| formula | space group | case | theory | remark | result |
|---|---|---|---|---|---|
| rhombohedral BaO3Ti | - | zinc incorporated on the titanium sublattice | DD-RSH-CAM | - | minimum Zn–O interatomic distance in charge state -2 2.11 Å; off-center distance of the Zn dopant, charge state -2 0.07 Å |
| rutile TiO2 | P42/mnm | Zn on Ti's site | DFT (r2SCAN) | - | minimum Zn–O interatomic distance in charge state 0 1.97 Å; off-center distance of the Zn dopant, charge state 0 0.19 Å |
| zircon-type O4SiZr | - | interstitial zinc | DFT (r2SCAN) | this charge state isn't settled | minimum Zn–O interatomic distance in charge state -1 2.03 Å; minimum Zn–O interatomic distance in charge state -2 1.92 Å |